First-principles data

formula  system  theory  remark  core-electron binding energy shift ΔCEBE of O 1s from the O mean in the defect-free film [eV]
a-InGaZnO4 (cooling rate 270 K/ps)  O atom (neighbours Ga at 1.89 Å (which has 5 O), Zn at 2.20 Å (4 O), In at 2.20 Å (6 O), In at 2.21 Å (5 O), Zn at 2.47 Å (4 O); 2.78 Å from the defect) at an O vacancy holding one H (charge +1; as H on metal; the missing O was bonded to 2 In and 2 Zn; nearest metals Zn at 1.7 Å, Zn at 2.0 Å, In at 2.1 Å, In at 3.0 Å and In at 3.5 Å)  LAK ΔSCF on r2SCAN geometries  not checked against measurements; a learned potential made the glass; without the cell's charged background, about 0.2 eV higher per unit of positive charge  0.28